Calculated properties

La$_{3}$As$_{2}$S (space group No. 164); PET-MAD-S 1.6 (machine-learned potential); volume 28.0 Å^3/atom